DFT results

When tetragonal Al2CuTi in #119 is calculated with HSE06 hybrid DFT, the lowest zone-centre optic mode frequency (negative when imaginary) is 160.0 cm-1.
We ran HSE06 hybrid DFT on tetragonal Pb3AuBa in #107 (with the lattice vectors of BaAuIn3) and found that its lowest zone-centre optic mode frequency (negative when imaginary) is 32.53 cm-1.
When tetragonal TlMgAs in #129 is calculated with DFT-LDA, the lowest zone-centre optic mode frequency (negative when imaginary) is 47.09 cm-1.
When cubic InZnIrZr in #216 (uniaxial strain ∥ [110]: +2%) is calculated with r2SCAN meta-GGA, the lowest zone-centre optic mode frequency (negative when imaginary) is 95.59 cm-1.